r²SCAN gives Li3AsO4·8H2O in P1, no. 1 a r²SCAN bandgap excluding SOC of 5.21 eV.

r²SCAN gives KBi3O4Cl2 in Cmcm a ΔE_hull of 0.0 meV per atom, an energy of cohesion of 3.71 eV atom⁻¹, a ρ_calc of 6.74 g/cm³ and a ΔE_f with SOC of -1.411 eV atom⁻¹.

r2SCAN+rVV10 predicts that BaAgVTe3 in P21/m has a magnetic moment per atom of 0.33 Bohr magnetons per atom.

r2SCAN+rVV10 shifted to the HSE06 gap predicts that (NO2)RhF6 in P2/m has a n(0) of 1.87, an electronic dielectric constant of 3.51, an index of refraction n for 589 nm light of 2.91, a birefringence in the long-wavelength limit of 0.385, a Δn(589 nm) of 2.465 and an energy at which direct absorption first reaches 1 per micrometre of 2.09 eV.